Calculated properties

## F-43m indium phosphide (110) covered by F-43m cadmium sulfide (110)
r²SCAN+rVV10 with HSE06 band edges results
remark: this method missed its lab check
E_c(film) - E_c(substrate): -0.14 eV
experiment: the interface of InP with CdS: conduction band offset 0.3 eV (in size, (100) face, crystalline CdS on InP(100), photoemission)

## F-43m aluminum phosphide (110) covered by F-43m zinc sulfide (110)
r²SCAN+rVV10 results
remark: this method missed its lab check
E_c(film) - E_c(substrate): 0.32 eV